Relaxed structures from a DFT study of a Si dangling bond (backed by three Si, a centre of the Pb family) near the interface of SiO2 on Si(001) (model 2)

They can include metastable forms and reference structures, such as a clean host or a free molecule. Learned potentials proposed many of the starting structures, and made any amorphous part.

A reaction's end (H6O84Si167, charge +1, net moment 1 μB), relaxed in HSE06:
257
Lattice="12.1738 0 0 0 12.1738 0 0.0833 -0.0539 29.9199" pbc="T T T"
H 12.094 8.156 0.069
Si 9.043 6.941 0.233
Si 7.029 10.744 0.54
Si 4.098 5.248 0.68
O 7.829 7.923 0.687
Si 0.927 0.402 0.833
O 8.589 5.571 0.959
Si 10.05 3.006 1.11
O 3.873 6.794 1.087
Si 11.139 7.745 1.11
H 3.522 1.221 1.161
Si 4.909 1.75 1.237
Si 0.008 4.097 1.234
O 2.038 11.426 1.169
Si 10.907 11.635 1.277
O 2.975 9.094 1.906
Si 7.303 8.844 1.951
Si 6.148 0.043 2.218
Si 1.122 2.334 2.302
Si 8.727 4.583 2.253
Si 4.733 3.752 2.377
Si 3.533 7.648 2.43
Si 9.917 1.143 2.494
Si 12.037 6.063 2.481
Si 10.985 9.647 2.48
Si 2.507 10.558 2.468
Si 6.729 4.263 3.546
Si 5.58 8.002 3.518
Si 7.924 0.653 3.642
Si 9.021 9.184 3.628
Si 4.353 11.489 3.619
Si 2.95 2.998 3.679
Si 1.784 6.67 3.711
Si 10.263 5.451 3.837
Si 0.628 10.213 3.837
Si 11.642 1.807 3.88
Si 6.12 6.121 4.897
Si 3.671 1.156 4.972
Si 7.299 2.468 4.994
Si 2.382 4.829 5.049
Si 9.626 7.346 5.049
Si 4.931 9.71 5.024
Si 8.483 10.987 5.022
Si 0.04 12.099 5.13
Si 10.964 3.646 5.163
Si 1.212 8.421 5.175
Si 5.478 1.819 6.348
Si 4.282 5.47 6.303
Si 1.889 0.553 6.412
Si 9.102 3.023 6.425
Si 7.844 6.696 6.403
Si 11.489 7.877 6.432
Si 3.095 9.084 6.404
Si 6.697 10.351 6.407
Si 10.328 11.529 6.401
Si 0.61 4.261 6.484
Si 6.087 0.003 7.734
Si 4.872 3.65 7.708
Si 3.671 7.26 7.74
Si 9.73 1.181 7.755
Si 1.243 2.387 7.763
Si 8.488 4.864 7.756
Si 12.132 6.078 7.812
Si 7.269 8.521 7.766
Si 10.927 9.718 7.776
Si 2.473 10.91 7.768
Si 7.914 0.57 9.101
Si 11.577 1.765 9.105
Si 3.059 3.027 9.105
Si 6.677 4.239 9.115
Si 10.304 5.451 9.141
Si 1.824 6.702 9.111
Si 5.455 7.904 9.126
Si 9.099 9.108 9.119
Si 0.611 10.319 9.104
Si 4.284 11.558 9.11
Si 7.281 2.376 10.447
Si 10.927 3.586 10.44
Si 2.433 4.862 10.444
Si 3.656 1.189 10.475
Si 6.094 6.087 10.467
Si 9.719 7.305 10.479
Si 1.214 8.521 10.493
Si 4.861 9.744 10.479
Si 8.518 10.935 10.48
Si 12.182 12.118 10.495
Si 5.476 1.774 11.841
Si 9.107 2.944 11.793
Si 0.579 4.245 11.757
Si 4.264 5.474 11.802
Si 7.906 6.721 11.839
Si 11.537 7.924 11.841
Si 3.035 9.164 11.846
Si 6.687 10.353 11.828
Si 1.849 0.546 11.851
Si 10.355 11.486 11.858
Si 1.204 2.422 13.089
Si 4.903 3.638 13.142
Si 8.507 4.811 13.066
Si 12.118 6.055 13.114
Si 3.684 7.324 13.131
Si 9.692 1.117 13.191
Si 7.349 8.591 13.204
Si 6.019 12.115 13.241
Si 10.97 9.704 13.308
Si 2.404 10.918 13.323
Si 11.582 1.768 14.432
Si 3.034 3.059 14.421
Si 10.274 5.406 14.449
Si 1.796 6.724 14.362
Si 6.732 4.277 14.488
Si 5.517 7.954 14.494
Si 7.858 0.469 14.579
Si 9.13 9.148 14.69
Si 4.265 11.427 14.715
Si 0.591 10.308 14.753
Si 2.558 4.973 15.67
Si 3.368 1.167 15.774
Si 7.505 2.463 15.757
Si 11.011 3.587 15.756
Si 6.368 6.202 15.788
Si 9.406 7.094 15.846
Si 12.101 0.092 15.994
Si 1.156 8.319 15.968
Si 4.858 9.536 16.127
Si 8.474 10.957 16.154
O 7.875 6.637 16.413
H 4.527 1.797 16.684
Si 0.638 4.475 16.931
Si 4.252 6.01 16.989
Si 11.479 7.263 17.114
Si 10.076 0.252 17.24
Si 9.404 2.595 17.161
Si 1.673 0.918 17.341
Si 3.208 8.184 17.283
Si 5.95 2.137 17.389
O 12.122 5.829 17.564
Si 6.742 9.948 17.553
O 5.56 3.436 18.223
O 6.139 0.856 18.292
Si 1.516 3.012 18.497
O 11.315 8.031 18.522
O 9.071 3.36 18.593
Si 4.339 4.424 18.695
O 3.04 3.468 18.865
O 3.014 8.454 18.89
O 9.94 10.143 19.136
Si 6.062 11.597 19.057
O 8.825 7.853 19.442
Si 7.272 8.381 19.365
Si 10.502 11.635 19.394
O 6.244 7.114 19.501
Si 10.248 8.625 19.551
O 4.548 11.445 19.604
O 0.638 3.032 19.846
O 12.074 11.693 19.821
O 4.763 5 20.132
Si 8.926 3.204 20.209
O 7.089 11.678 20.303
O 7.947 1.957 20.499
Si 2.947 8.338 20.507
H 7.035 9.204 20.571
O 9.671 0.029 20.66
O 2.323 0.058 20.737
Si 5.372 6.391 20.685
O 10.385 2.897 20.808
Si 3.649 11.315 20.944
O 8.275 4.478 20.967
O 1.457 7.912 20.953
O 10.989 8.656 20.97
Si 8.159 0.454 21.053
O 4.106 7.335 21.054
O 3.232 9.781 21.144
Si 0.757 12.12 21.145
Si 11.943 2.791 21.181
O 0.178 1.332 21.724
Si 12.211 7.916 21.734
O 11.727 6.383 21.828
O 6.339 5.98 21.918
O 4.525 11.746 22.214
O 0.079 3.858 22.325
Si 7.369 4.776 22.299
O 0.654 11.005 22.277
H 7.983 0.354 22.5
O 6.608 3.409 22.734
Si 12.006 5.301 22.982
O 0.132 8.66 23.173
O 8.273 5.214 23.568
Si 12.235 10.236 23.555
O 4.995 1.574 23.738
O 1.159 5.783 23.735
Si 4.611 0.015 23.763
O 10.724 10.766 23.79
Si 6.13 2.649 24.088
O 10.816 5.33 24.052
O 3.17 11.933 24.441
Si 9.429 4.8 24.634
O 5.734 11.381 24.575
O 7.349 1.874 24.828
O 9.564 3.189 24.752
O 8.222 10.642 24.777
O 0.985 10.525 24.851
O 3.242 5.227 25.021
O 5.616 6.357 24.958
O 6.343 8.875 24.961
Si 9.739 11.105 25.029
O 5.491 3.753 25.059
O 9.67 0.547 25.226
Si 1.661 5.405 25.209
Si 6.738 10.392 25.342
Si 8.848 1.924 25.453
Si 4.75 5.102 25.497
Si 2.396 10.999 25.499
O 0.984 3.983 25.628
Si 6.046 7.603 25.89
O 3.305 9.724 25.892
O 9.176 5.47 26.084
O 1.281 6.621 26.21
O 10.326 10.192 26.222
O 2.908 2.458 26.58
O 0.447 1.567 26.845
Si 1.377 2.916 26.79
O 7.36 7.244 26.755
O 4.84 7.91 26.916
O 2.142 11.771 26.888
O 8.776 2.221 27.034
O 6.656 10.562 26.967
O 4.741 5.152 27.111
H 3.618 2.643 27.2
Si 8.261 6.024 27.299
Si 3.725 9.002 27.287
O 12.02 8.509 27.504
Si 1.09 7.436 27.597
Si 11.131 9.881 27.576
Si 0.899 0.237 27.687
O 7.298 4.806 27.781
O 2.423 8.301 27.932
O 12.008 11.213 27.863
O 5.415 2.913 28.099
O 1.142 3.704 28.164
Si 5.762 4.503 28.161
O 5.486 0.29 28.283
O 4.424 10.044 28.322
Si 5.829 10.869 28.354
O 9.285 0.158 28.524
O 9.133 6.582 28.547
Si 8.868 1.72 28.551
O 0.915 6.289 28.744
O 10.005 9.794 28.76
Si 5.85 1.668 29.052
O 1.267 0.734 29.186
O 7.442 1.81 29.297
Si 1.297 4.8 29.314
O 9.854 2.652 29.425
O 5.469 5.121 29.614
Si 9.395 11.091 29.594
O 2.857 4.733 29.792
